Simulation summary

1. α-yttrium fluorosulfide [P4/nmm, tetragonal], (100) surface plane, 3.7 Å film: HSE conduction band minimum below the vacuum level 2.8 eV
2. Li₂TeF₆ [P3̄1m, trigonal], (112̄0) surface plane, 10.1 Å film: HSE conduction band minimum below the vacuum level 2.5 eV
3. Cs2CaCd2S4 [C2/m], (010) surface, 8.4 Å film: HSE conduction band minimum below the vacuum level 2.4 eV
4. NbRbFr₂Te₄ [I4̄2m, tetragonal], (100) surface plane, 13.8 Å film: HSEsol (remark: doubtful: the cells may differ in a second way, such as a distortion that only some of them made, so their differences needn't come from the stated change) conduction band minimum below the vacuum level 3.5 eV
5. Bi₂Sb₂STe₅ [P2/m, monoclinic], 2D sheet, 1 layer: rVV10 conduction band minimum below the vacuum level 4.7 eV
6. HgK₂Te₂ [C2/m, monoclinic], (010) surface plane, 3.5 Å film: r²SCAN conduction band minimum below the vacuum level 2.5 eV
7. Si₂CGe [Fmm2, orthorhombic], (110) surface plane, 6.5 Å film: TASK conduction band minimum below the vacuum level 4.5 eV
8. CdPb₃S₂Se₂ [R3̄m, rhombohedral], (101̄0) surface plane, 3.6 Å film: N12 conduction band minimum below the vacuum level 3.9 eV
9. AlCsSe₂ [C2/c, monoclinic], (001) surface plane, 22.2 Å film: HSE conduction band minimum below the vacuum level 2.2 eV
10. Au₂SrSiSe₄ [I222, orthorhombic], (100) surface plane, 6.6 Å film: r²SCAN conduction band minimum below the vacuum level 3.2 eV
11. LiBC [P63/mmc], (11-20) surface, 6.9 Å film: r²SCAN conduction band minimum below the vacuum level 3.2 eV
12. antifluorite magnesium silicide, (311) surface plane, 17.2 Å film: HSE12s conduction band minimum below the vacuum level 3.6 eV